According to DFT-r2SCAN, C14H8CuN6O2 [#2] (at 3 GPa) has a calculated electronic band gap of 1.00 eV.

According to DFT-PBEsol, C8O4Te2 [#58] has a calculated electronic band gap of 0.65 eV.

At the DFT-HSE06 level, AuCs4H3 [#69] shows a calculated electronic band gap of 2.47 eV.

At the DFT-HSE06 level, Y3RuSn3Ge2 [P-62m] (+1.5% uniaxial strain along [1-100]) shows a calculated electronic band gap of 0.00 eV.

At the DFT (LDA) level, Ba2Li6In [P-3m1] (+3% uniaxial strain along [0001]) shows a calculated electronic band gap of 0.00 eV.

According to DFT-HSE06, SiGe [#115] (+0.5% biaxial strain in the (100) plane) has a calculated electronic band gap of 1.01 eV. When Si0.5Ge0.5 (alloy, amorphous) is measured, the optical gap is 1.45 eV (film, hydrogenated a-Si,Ge:H, about 50 at.% Ge, glow discharge, Tauc plot).

According to DFT-HSE06, SnAg2Ca3 [#123] has a calculated electronic band gap of 0.00 eV.

At the LAK level, orthorhombic PbCsBr3 [#62] (-2% uniaxial strain along [001]) shows a calculated electronic band gap of 3.39 eV.

At the vdW-DF2 level, TiGeO4 [I-4] shows a calculated electronic band gap of 3.49 eV.

According to DFT-r2SCAN, NbAlSr2O6 [#225] (+2.25% biaxial strain in the (111) plane) has a calculated electronic band gap of 3.29 eV.

At the GW (G₀W₀@PBEsol) level, O3-ScNaO2 shows a calculated electronic band gap of 6.46 eV.

At the HSE06+D3(BJ) level, Bi2Ge3O9 [#176] shows a calculated electronic band gap of 4.46 eV.